{"formula": "isolated ZrO2(111) slab of 5 cation planes built from the cubic P-43m phase", "case": "surface loading of 2 H2O for every 45 Å² of each face", "xc": "LDA on r2SCAN+rVV10 geometries", "remark": "not checked against measurements; the film left that phase as it relaxed, and what it became depends on the search", "surface excess energy per unit area relative to the parent crystal and gaseous H2O at 0 K, averaged over both sides [J/m²]": 0.254, "relative energy (references: bulk monoclinic P21/c and free H2O, 0 K) [meV per cation]": 136.5}
{"formula": "unsupported (111) nanosheet comprising 5 cationic layers of orthorhombic Pca21-HfO2", "case": "biaxially strained by -1.5%, bare surfaces, polar axis [001]", "xc": "r2SCAN on r2SCAN+rVV10 geometries", "remark": "not checked against measurements; includes the effect of the field from its faces' net charge", "surface excess energy per unit area, averaged over both sides and referenced to the equally strained crystal [J/m²]": 1.437, "energy relative to the unstrained bulk monoclinic (P21/c) phase [meV per cation]": 479.6}